Simulation summary

* Sn4Ge9Si3 (P1), point defect Va_Ge (q = 0) (site 3 of 9), 32-atom cell, chemical potentials of the pure elements: SG4 (remark: doubtful: it includes the strain energy of another functional's geometry) defect formation enthalpy ΔH_f 1.44 eV
* Ga4P3As (P2221), neutral P vacancy (site 1 of 3), 32-atom cell, from the pure elements: r2SCAN+D3(BJ) defect formation enthalpy ΔH_f 3.82 eV
* Au3Ag2 intermetallic (P4/m), point defect Ag_Au (q = 0) (next to 8 Ag and 4 Au), 30-atom host supercell, Au-rich regime: r²SCAN defect formation enthalpy ΔH_f 0.26 eV
* MgSnSb (magnesium tin antimonide) (P1), point defect Mg_Sn (q = 0) (site 2 of 2), 24-atom cell, chemical potentials of the pure elements: PBEsol defect formation enthalpy ΔH_f 0.34 eV
* Sc8Si3Te4Se (R-3m), point defect Te_Si (q = 0), 32-atom cell, chemical potentials of the pure elements: HSE06 (remark: doubtful: it includes the strain energy of another functional's geometry) defect formation enthalpy ΔH_f -0.76 eV
* WTi2SiC4 (Pm), point defect Va_W (q = 0) (site 2 of 2), 32-atom cell, chemical potentials of the pure elements: HSE06 (remark: doubtful: it includes the strain energy of another functional's geometry) defect formation enthalpy ΔH_f 3.37 eV
* Ba2GeNAs (P21/m), neutral Ba vacancy (3-fold site), 40-atom cell, from the pure elements: N12 (remark: doubtful: it includes the strain energy of another functional's geometry) defect formation enthalpy ΔH_f 2.96 eV
* RhPd8 intermetallic (I4/mmm), point defect Va_Pd (q = 0) (next to 11 Pd and 1 Rh), 27-atom host supercell, Rh-rich regime: HSE06 (remark: doubtful: it includes the strain energy of another functional's geometry) defect formation enthalpy ΔH_f 1.35 eV
* TaNb2Mo5 intermetallic (I4/mmm), point defect Va_Mo (q = 0) (next to 2 Mo, 4 Nb and 2 Ta), 32-atom cell, chemical potentials of the pure elements: r²SCAN defect formation enthalpy ΔH_f 3.48 eV
* AuNbS3 (Cmcm), neutral Au vacancy, 30-atom cell, from the pure elements: OFR2 (remark: doubtful: it includes the strain energy of another functional's geometry) defect formation enthalpy ΔH_f 0.45 eV
* Ba4Bi2O (barium bismuth oxide) (P21/m), point defect Va_Ba (q = 0) (site 3 of 3), 28-atom cell, chemical potentials of the pure elements: HSE06 (remark: doubtful: it includes the strain energy of another functional's geometry) defect formation enthalpy ΔH_f 3.75 eV
* Au5Sb3 (Pmm2), neutral Au-on-Sb antisite (site 3 of 3), 32-atom cell, Au-rich: PBEsol defect formation enthalpy ΔH_f 0.50 eV
* IrPdZnSn intermetallic (I-4m2), point defect Va_Ir (q = 0), 32-atom cell, chemical potentials of the pure elements: SOGGA11 defect formation enthalpy ΔH_f 0.51 eV
* Hf2Zr4CN5 (Pmmm), point defect Va_Zr (q = 0) (site 1 of 3), 48-atom cell, chemical potentials of the pure elements: r²SCAN (remark: doubtful) defect formation enthalpy ΔH_f 3.98 eV
* MgCdSSe (Pm), point defect Va_Se (q = 0) (next to 3 Cd and 1 Mg), 32-atom cell, chemical potentials of the pure elements: r²SCAN defect formation enthalpy ΔH_f 3.14 eV
* SnSi2As4 (P-42m), point defect Si_i (q = 0), 28-atom cell, chemical potentials of the pure elements: SevenNet-l3i5 (machine-learned potential) (remark: doubtful) defect formation enthalpy ΔH_f 1.24 eV
* In3Al5N6P2 (P3m1), point defect In_i (q = 0), 64-atom cell, chemical potentials of the pure elements: optB88-vdW (remark: doubtful: it includes the strain energy of another functional's geometry) defect formation enthalpy ΔH_f 5.44 eV
* SiGe (P-1), neutral Li interstitial, 32-atom cell, Si-rich: MACE-MPA-0 (machine-learned potential) defect formation enthalpy ΔH_f -0.01 eV
* NbCo5 intermetallic (F-43m), point defect Va_Co (q = 0) (16-fold site), 24-atom host supercell, Nb-rich regime: r²SCAN (remark: doubtful: it includes the strain energy of another functional's geometry) defect formation enthalpy ΔH_f 2.01 eV
* TiPt4Pd3Si8 (titanium platinum palladium silicide) (Pm), point defect Va_Si (q = 0) (site 2 of 8), 32-atom cell, chemical potentials of the pure elements: optPBE-vdW (remark: doubtful: it includes the strain energy of another functional's geometry) defect formation enthalpy ΔH_f 0.60 eV
* Ir2PtCuAl8 (P422), neutral Ir vacancy (next to 8 Al and 2 Pt), 24-atom cell, from the pure elements: PBEsol defect formation enthalpy ΔH_f 1.89 eV
* TaNb5As2P4 (Cm), point defect Va_As (q = 0) (site 2 of 2), 36-atom cell, chemical potentials of the pure elements: HSE06 (remark: doubtful: it includes the strain energy of another functional's geometry) defect formation enthalpy ΔH_f 4.39 eV
* TaWS2Se2, point defect Va_S (q = 0) (next to 2 Ta and 1 W) in a sheet, 36-atom cell, chemical potentials of the pure elements: r²SCAN defect formation enthalpy ΔH_f 3.03 eV
* Sn3Br2I4 (P-3m1), point defect Va_I (q = 0) (site 2 of 2), 36-atom cell, chemical potentials of the pure elements: rVV10 defect formation enthalpy ΔH_f 2.74 eV
* LiGaMn2O6 (lithium gallium manganese oxide) (R3), point defect Va_O (q = 0) (site 1 of 2), 40-atom cell, chemical potentials of the pure elements: r²SCAN defect formation enthalpy ΔH_f 3.81 eV
* Ti3S4Se2 (P3m1), point defect Va_S (q = 0) (site 1 of 4), 36-atom cell, chemical potentials of the pure elements: LDA (remark: doubtful: it includes the strain energy of another functional's geometry) defect formation enthalpy ΔH_f 2.75 eV
* YRuZn2 intermetallic (I4/mmm), point defect Y_Zn (q = 0), 32-atom cell, chemical potentials of the pure elements: MACE-MPA-0 (machine-learned potential) defect formation enthalpy ΔH_f 1.19 eV
* Al4P3As (Amm2), point defect Va_P (q = 0) (site 2 of 4), 32-atom cell, chemical potentials of the pure elements: SevenNet-0 (machine-learned potential) defect formation enthalpy ΔH_f 3.74 eV
* TaNb5P6 (tantalum niobium phosphide) (C2), point defect H_i (q = 0), 36-atom cell, chemical potentials of the pure elements: HSE06 (remark: doubtful: it includes the strain energy of another functional's geometry) defect formation enthalpy ΔH_f -0.10 eV
* monoclinic Rb2KYF6, point defect K_i (q = 0), 40-atom cell, chemical potentials of the pure elements: PET-OMat-S (machine-learned potential) defect formation enthalpy ΔH_f 0.47 eV
* Mn2Pd9Al (P4/mmm), neutral Pd vacancy (site 2 of 4), 48-atom cell, from the pure elements: PBEsol defect formation enthalpy ΔH_f 1.80 eV
* Pt2Se3Te (P1), point defect Pt_Te (q = 0) (site 2 of 2), 36-atom cell, chemical potentials of the pure elements: MACE-MPA-0 (machine-learned potential) (remark: doubtful: it includes the strain energy of another functional's geometry) defect formation enthalpy ΔH_f 1.08 eV